First-principles data

Calculations on Na3LiTi2O6 in C2/m with r2SCAN meta-GGA yield a me* of 3.60 m_0.

With r2SCAN+rVV10, we obtain for C₆H₁₁NO in C2/c a me* of 2.00 m_0.

Calculations on nickelous sulfate in P2₁/m with r2SCAN+U+rVV10 yield a me* of 13.00 m_0.

With r2SCAN meta-GGA, we obtain for zirconium(IV) oxide in P4/n a me* of 1.40 m_0.